Task: estimate the r²SCAN result for P6_3mc GaN with a substitutional Zr_Ga concentration of 6.1×10²⁰ cm⁻³ (1.39% of Ga sites) (neutral dopants on a regular lattice, r2SCAN cell of the dopant-free crystal, SOC off) (remark: the same calculation in HSE06 missed its lab check).
Answer: computed change in the band gap (undoped host with as many electrons in jellium) -0.012 eV, rise of the absorption edge (undoped host with as many electrons in jellium) 1.079 eV, optical effective mass (undoped host with as many electrons in jellium) 0.370 m_e and unscreened plasma energy (undoped host with as many electrons in jellium) 1.51 eV

Task: estimate the DD-PBE0 on HSE06 geometries result for boron incorporated on the aluminum sublattice neighboring sulfur incorporated on the nitrogen sublattice in wurtzite aluminum nitride [No. 186] (charge 0, spin 1/2, about Cs symmetry, nucleus: S with 3 Al at 2.18 to 2.21 Å, part of the defect, 2.52 Å from the atom with the most spin) (remark: this charge is never the stable one; the isotropic part lacks core polarization).
Answer: isotropic ³³S hyperfine coupling a 0.70 MHz and axial ³³S hyperfine coupling b (A∥ = a + 2b) 0.23 MHz

Q: What does PBEsol give for the band of the O-H stretch of OH bonded to Zn (one mode per cell) at the reacting site before the step Zn-O-H* + HfCl4 → Zn-O-HfCl3* + HCl (earlier: ZnMe2 binds at O-H and loses Me as CH4, then H2O replaces the grafted group's Me with OH, releasing CH4) on α-cristobalite SiO2(101) with 4.9 single silanols per nm² (1.6 nm² cell) (remark: not checked against measurements)?
A: The infrared intensity (per cell, field normal to the surface) is 4.5 km/mol.

Task: estimate the LC-ωPBE-D3(BJ)/SMD//B3LYP-D4 result for the aqueous cleavage of the Si-Cl bond of Si(SiH3)3-Cl (a cluster model of silicon after a halogen's etch) by F⁻ (2 further explicit waters, etchant at 1 mol/L, associative path) (remark: this method missed its lab check; the change with temperature is unreliable; rough, as its top isn't a saddle).
Answer: log10 of the Eyring rate per bond in s⁻¹ (80 °C, 1 mol/L of etchant) 7.0

Task: estimate the DD-r2SCAN result for Tc on Si's site in β-Si3N4 [P63/m] (net spin 3 μB at charge -4 and 2 μB at charge -5) (remark: one charge is never the lowest (negative U); an unsure charge correction).
Answer: mass-weighted displacement ΔQ between the charge states (-4/-5) 1.17 amu^½ Å and largest displacement of an atom between the charge states (-4/-5) 0.08 Å

Q: What does HSE06 give for magnesium incorporated on the indium sublattice neighboring an indium-site vacancy in bixbyite indium(III) oxide (on In bonded to 6 O at 2.18 Å on average and In bonded to 6 O at 2.19 Å on average, magnetization 2 μB per cell at charge 0 and 1 μB per cell at charge -1) (remark: the host also self-traps holes; such energies were too low in their lab check)?
A: The vertical emission energy if radiative (hole capture at charge -1) is 0.30 eV.

Task: estimate the harmonic transition-state theory on RPBE//rev-vdW-DF2 result for the reaction Mo(CH2CHCH2)Cp(CO)2* + O* → Mo(CH2CHCH2)Cp(CO)* + CO2* on Mo(110) precovered with 4.6 O per nm² (slab cell with a surface area of 1.75 nm²) (remark: the barrier may be too high, as the path starts above the reactants' lowest state; may be too fast, as any rise to the separated fragments isn't counted).
Answer: log10 of the forward rate constant in s⁻¹ (200 °C, per site at unit coverages) -14.7, log10 of the forward rate constant in s⁻¹ (300 °C, per site at unit coverages) -9.8 and log10 of the forward rate constant in s⁻¹ (400 °C, per site at unit coverages) -6.4

Task: estimate the HSE06 result for oxygen-vacancy–fluorine complex near the interface of an amorphous La2O3 film on amorphous SiO2 (0.3 Å from interface 1 on the amorphous SiO2 side) (remark: one site in one model; not checked against measurements).
Answer: passivation reaction energy (negative if exothermic) exchanging atoms with F2 molecules (Fermi level at mid-gap of amorphous La2O3) -5.79 eV and passivation reaction energy (negative if exothermic) from HF, releasing 1/2 H2 (Fermi level at mid-gap of amorphous La2O3) -2.89 eV

Q: What does HSE06 give for boron incorporated on the silicon sublattice neighboring yttrium incorporated on the hafnium sublattice in hafnon (hafnium silicate) (charge -1, spin 1/2, about Cs symmetry, nucleus: Hf with 8 O at 2.06 to 2.45 Å, 2.2 Å from the atom with the most spin) (remark: the isotropic part lacks core polarization)?
A: The isotropic ¹⁷⁷Hf hyperfine coupling a is -38.5 MHz and the axial ¹⁷⁷Hf hyperfine coupling b (A∥ = a + 2b) is 2.96 MHz.

Task: estimate the ωB97X-D3(BJ) result for the transition state of the gas-phase abstraction Si(CH3)3(N(CH3)2) + CF3 → Si(CH3)3(N(CH2)(CH3)) + CHF3 (on the S = 1/2 spin surface).
Answer: C-H distance (breaking bond) 1.22 Å, C-H Mayer bond order (breaking bond) 0.72, C-H distance (forming bond) 1.58 Å and C-H Mayer bond order (forming bond) 0.30

Task: estimate the transition-state theory on rev-vdW-DF2 result for a single V adatom on monolayer 1T-SnS2 (remark: the same calculation in r2SCAN+rVV10 missed its lab check on barriers; the prefactor is assumed, and may be tenfold off).
Answer: rate per path of hopping in the easiest direction (25 °C) 8.8e-13 s⁻¹, rate per path of hopping in the easiest direction (100 °C) 1.1e-07 s⁻¹, rate per path of hopping in the easiest direction (250 °C) 0.075 s⁻¹ and rate per path of hopping in the easiest direction (400 °C) 140 s⁻¹

Q: What does HSE06 on r2SCAN geometries give for an O atom (bonded to 2 Ga and 1 Zn; 2.87 Å from the defect) at an O vacancy holding one H (charge -1; as H on metal; the missing O was bonded to 1 Ga and 3 Zn; nearest metals Ga at 1.8 Å, Zn at 2.1 Å, Zn at 2.2 Å, Zn at 2.8 Å and Zn at 3.2 Å) in gallium zinc oxide (amorphous, 1 Ga per 2 Zn) (remark: such values missed their lab check; a learned potential made the glass; metals trap two of the electrons, and in HSE06 such forms are almost never as stable as charge +1)?
A: The quadrupole coupling C_Q of ¹⁷O is -4.35 MHz.

Task: estimate the transition-state theory with Eckart tunneling on PW6B95-D3(BJ)//ωB97X-D3(BJ) result for the gas-phase conversion of AlF3 to Al(PH2)F2 via protonolysis by PH3 with release of HF (remark: the same calculation in ωB97M-V missed its lab check on rates).
Answer: log10 of the rate constant in cm³ molecule⁻¹ s⁻¹ (100 °C, high-pressure limit) -25.9, log10 of the rate constant in cm³ molecule⁻¹ s⁻¹ (200 °C, high-pressure limit) -23.0, log10 of the rate constant in cm³ molecule⁻¹ s⁻¹ (300 °C, high-pressure limit) -21.2 and log10 of the rate constant in cm³ molecule⁻¹ s⁻¹ (400 °C, high-pressure limit) -19.9

Task: estimate the HISS result for sulfur incorporated on the arsenic sublattice neighboring an arsenic-site vacancy in zinc-blende gallium arsenide (total magnetic moment 0 μB for q = +2 and 1 μB for q = +1) (remark: one charge is never the lowest (negative U); the pair isn't bound at some charges; this method missed its lab check).
Answer: transition level above valence band (+2/+1) 0.79 eV and transition level below conduction band (+2/+1) 0.93 eV

Task: estimate the binary-encounter-Bethe (BEB) theory on G0W0 levels//ωB97X-D3(BJ) result for gaseous RuF (name: ruthenium monofluoride) (remark: not checked against measurements).
Answer: peak total electron-impact ionization cross section 8.51 Å² and electron energy at the peak of the ionization cross section 82 eV

Task: estimate the r2SCAN-D4//ωB97X-D3(BJ) result for the gas-phase ion-pair formation e⁻ + W(CO)5(NMe3) → W(CO)4(NMe3)⁻ + CO⁺ + e⁻ (remark: not checked against measurements).
Answer: thermochemical threshold energy at 0 K 14.29 eV

Task: estimate the harmonic transition-state theory on rev-vdW-DF2 result for the reaction Ti(CH3)Cl3* → Ti(CH2)Cl3* + H* on Al-terminated Al3Ti(110) precovered with 5.7 C2H5 per nm² (slab cell with a surface area of 1.4 nm²) (remark: this method missed its lab check on clean surfaces' barriers; an adsorbed state may be short-lived; the layer rearranges into a higher form than its reference, and a lower one may exist; a lower path may have been missed; may be too fast, as any rise to the separated fragments isn't counted).
Answer: log10 of the forward rate constant in s⁻¹ (200 °C) -8.2, log10 of the forward rate constant in s⁻¹ (300 °C) -4.6 and log10 of the forward rate constant in s⁻¹ (400 °C) -2.2

Q: What does r2SCAN+rVV10 give for a free-standing rutile (P42/mnm) SnO2(101) slab with 3 cation layers (before adsorption) (remark: not checked against measurements)?
A: The mean bond length in cation layer 1 (counted from the surface, mean of both faces) is 2.043 Å and the mean bond length in cation layer 2 (counted from the surface, mean of both faces) is 2.060 Å.

Task: estimate the RPBE on rescaled r2SCAN geometries result for the substitutional Ti-P pair (both on Ru sites) in hexagonal Ru (ruthenium) [No. 194] (cell with 96 lattice sites, actual separation 3.75 Å, nominal site separation 3.79 Å, 4 mutual host neighbours) (remark: the same calculation in r2SCAN missed its lab check on indium's pairs in Cu and Ag; the interaction reaches far, so further shells and periodic images may matter).
Answer: binding energy (positive if they attract) -0.032 eV

Task: estimate the optB88-vdW//rev-vdW-DF2 result for CHCCH2O(ads) → CHCCHO(ads) + H(ads) on the Co(0001) surface (remark: not checked against measurements).
Answer: reaction energy (each species adsorbed separately) -0.08 eV

Task: estimate the r²SCAN result for an O atom (bonded to 3 In and 1 Zn; 2.49 Å from the defect) at an O vacancy holding one H (charge -1; as H on metal; the missing O was bonded to 4 In; nearest metals In at 1.7 Å, In at 1.8 Å, In at 2.2 Å, In at 2.4 Å and Zn at 3.2 Å) in a-InGaZnO (In:Ga:Zn = 5:1:3) (remark: not checked against measurements; a learned potential made the glass; it may ionize in a larger cell; metals trap two of the electrons, and in HSE06 such forms are almost never as stable as charge +1; without the cell's charged background, about 0.2 eV higher per unit of positive charge; with the core hole its sign may differ).
Answer: initial-state O 1s binding-energy shift (relative to its element's mean in the defect-free film) -0.02 eV and initial-state O 1s binding-energy shift (relative to the same atom without the defect) -0.08 eV

Q: What does HSE06 give for an O vacancy near the interface of Al2O3 on In-terminated InAs(001) (1.1 Å into the amorphous Al2O3 from interface 2, the lower cation-terminated (001) face of InAs against Al2O3, at a site bonded to 2 Al + 1 In) (remark: one site in one model; one charge is only metastable; not converged with the cell's size; this method missed its lab check)?
A: The transition level above valence band of InAs (+1/0) is 0.45 eV, the transition level below conduction band of InAs (+1/0) is -0.21 eV, the transition level above valence band of amorphous Al2O3 (+1/0) is 2.33 eV and the transition level below conduction band of amorphous Al2O3 (+1/0) is 3.11 eV.

Task: estimate the HSE06 on r2SCAN+rVV10 geometries result for Sr,Nb-codoped polar orthorhombic ZrO2 (Pca2₁) with 6.25% Sr and 12.5% Nb on the cation sites (stress-free, single Zr26Nb4Sr2O64 special quasirandom structure, lowest-barrier path found without constraints for polarization reversal in 32 formula units) (remark: not checked against measurements).
Answer: switching barrier 11.8 meV per formula unit

Q: What does r²SCAN give for the recoil ejection of AlCl from the surface of pristine Al(111) after an uptake of 10.9 Cl atoms nm⁻² (kick along the outward normal to the group fragment of 1 Al and 1 Cl as a whole with ligands that it shared with its neighbours, which has 7 Al-Al and 1 Cl-Al bonds to the surface and whose Al lies 5.66 Å below the highest atom, 0.83 nm² cell at 0 K)?
A: The mean length of its Al-Al bonds to the surface (before the kick) is 2.79 Å, the length of its Cl-Al bond to the surface (before the kick) is 2.37 Å, the Al-Cl bond length within the group (before the kick) is 2.34 Å, the total Bader charge of the group (before the kick) is -0.61 e, the Bader charge of the kicked Al (before the kick) is 0.26 e and the mean Bader charge of the Al bonded to it (before the kick) is 0.17 e.